DFT results

* Pb3SSe2 (space group C2/c, #15), neutral selenium antisite on the lead site (site 2 of 2), 36-atom supercell, referenced to the pure elements: GGA-PBEsol formation energy 2.22 eV
* Ti4Cu3Al (space group P4mm, #99), neutral titanium vacancy (site 4 of 4), 32-atom supercell, referenced to the pure elements: HSE (remark: doubtful: it includes the strain energy of another functional's geometry) formation energy 2.77 eV
* SrPtGa6 (space group P4/mmm, #123), neutral platinum vacancy, 32-atom supercell, referenced to the pure elements: WC (remark: doubtful: it includes the strain energy of another functional's geometry) formation energy 2.53 eV
* Ga7As2Sb5 (space group I-4m2, #119), neutral gallium vacancy (site 3 of 4), 28-atom supercell, referenced to the pure elements: SG4 (remark: doubtful: it includes the strain energy of another functional's geometry) formation energy 2.52 eV
* InGa2AlAs4 (space group Pmm2), neutral Ga vacancy (site 3 of 3), 32-atom cell, from the pure elements: r²SCAN formation energy 3.80 eV
* SnGe5 (space group P63mc, #186), neutral lithium at an interstitial site, Ge-rich environment, 48 atoms per supercell: r²SCAN formation energy -0.08 eV
* Rb2CdPb (space group Cmcm, #63), neutral rubidium vacancy, 32-atom supercell, referenced to the pure elements: HSE (remark: doubtful: it includes the strain energy of another functional's geometry) formation energy 1.04 eV
* Nb3Co8Al (space group P3m1), neutral Nb vacancy (next to 12 Co and 4 Nb), 36-atom cell, from the pure elements: PET-OMat-S (machine-learned potential) formation energy 2.58 eV
* Ga6PSb5 (space group Pmm2), neutral Sb interstitial, 24-atom cell, from the pure elements: GGA-PBEsol (remark: doubtful) formation energy 2.72 eV
* TiIr2In (space group P4/mmm), neutral Ti-on-Ir antisite, 32-atom cell, from the pure elements: SevenNet-l3i5 (machine-learned potential) formation energy 0.91 eV
* ZrCu5Al7 (space group C2, #5), neutral copper antisite on the aluminum site (next to 6 Al and 4 Cu), 26-atom supercell, referenced to the pure elements: HSE (remark: doubtful: it includes the strain energy of another functional's geometry) formation energy -0.49 eV
* ordered Mg0.5Zn0.5Se (space group Cm, #8), neutral selenium vacancy (next to 4 Zn), biaxially strained by +0.8% in the (10-10) plane ({211} in cubic notation), cell of 32 atoms, elemental reference states: GGA-PBEsol formation energy 3.55 eV
* Ir3RhIn4 (space group I4/mmm, #139), neutral indium antisite on the iridium site (14-fold site), 32-atom supercell, referenced to the pure elements: r2SCAN+SOC (remark: doubtful: it includes the strain energy of another functional's geometry) formation energy 1.83 eV
* Zn3Ga5 (space group R-3m), neutral Ga vacancy (next to 2 Ga and 4 Zn), 32-atom cell, Ga-rich: LDA (remark: doubtful: it includes the strain energy of another functional's geometry) formation energy 0.20 eV
* NaCl-type NpN, neutral nitrogen vacancy, N-rich environment, 32 atoms per supercell: r²SCAN (remark: doubtful: it includes the strain energy of another functional's geometry) formation energy 3.95 eV
* RuCo2CuAl4 (space group P4/mmm, #123), neutral cobalt vacancy (site 1 of 2), 32-atom supercell, referenced to the pure elements: r²SCAN formation energy 0.80 eV
* Mg3ScPt12 (space group P4/mmm, #123), neutral scandium antisite on the magnesium site (site 1 of 2), 32-atom supercell, referenced to the pure elements: r²SCAN formation energy -2.12 eV
* Cs2PtH4 (space group P42/mnm, #136), neutral hydrogen vacancy (site 2 of 2), 28-atom supercell, referenced to the pure elements: GGA-PBEsol formation energy 1.55 eV
* CaAg3Ga2 (space group P6/mmm, #191), neutral gallium antisite on the silver site, 36-atom supercell, referenced to the pure elements: HSE (remark: doubtful: it includes the strain energy of another functional's geometry) formation energy 0.00 eV
* Ir2RhGa4 (space group I4/mmm, #139), neutral rhodium antisite on the iridium site, 28-atom supercell, referenced to the pure elements: GGA-PBEsol formation energy -0.58 eV
* Pd5ZnP (space group P4/mmm, #123), neutral native palladium interstitial, 28-atom supercell, referenced to the pure elements: OFR2 (remark: doubtful: it includes the strain energy of another functional's geometry) formation energy 1.91 eV
* Ca2Au4Ga3Sn (space group P-4m2, #115), neutral tin antisite on the gallium site (4-fold site), 30-atom supercell, referenced to the pure elements: SevenNet-l3i5 (machine-learned potential) formation energy 0.20 eV
* ordered Ga0.5Al0.5As0.25Sb0.75 (space group Cm, #8), neutral antimony vacancy (site 3 of 6), 48-atom supercell, referenced to the pure elements: GGA-PBEsol (remark: doubtful: it relaxed to a cell whose proportions differ from the given one's by over 8%) formation energy 2.63 eV
* La2PbCl2 (space group P-3m1, #164), neutral lead vacancy, 30-atom supercell, referenced to the pure elements: rVV10 formation energy 3.08 eV